DFT results

zircon-type HfSiO₄, vanadium at the hafnium position, with 12.5% vanadium
functional: r2SCAN+D3(BJ)-ATM
net spin magnetic moment per cell: 1 Bohr magnetons
largest atomic spin magnetic moment: 0.962 Bohr magnetons

PrPd₃S₄ (space group Pm3̄n), Y_{Pr} defect, on 1 of 4 sublattice sites
functional: PBEsol+SOC
net spin magnetic moment per cell: 5.923 Bohr magnetons
largest atomic spin magnetic moment: 1.841 Bohr magnetons
largest magnitude of the atomic orbital moment μL: 1.249 Bohr magnetons